Computed values

Compound & Case & Theory & Remark & Bader charge of Ir (ground state) [e] & Bader charge of Ir (with the core hole, counting its charge) [e] \\
\hline
Ir(111) (clean surface) & surface Ir atom (bonded to 9 Ir, and to Si of the adsorbate; 0.1 Å above the adsorbate-free surface's top heavy atom; one of 2 alike) beside intact adsorbed SiCl2, θ = 0.98 nm⁻² & r2SCAN on r2SCAN+rVV10 geometries & at best metastable, as a reacted form is lower & -0.51 & -0.62 \\